Simulation summary

| compound | symmetry | functional | enthalpy of formation [eV per atom] |
|---|---|---|---|
| ordered Sn0.5Ge0.5Al0.5In0.5O3 | R3 | SevenNet-0 (machine-learned potential) | -1.78 |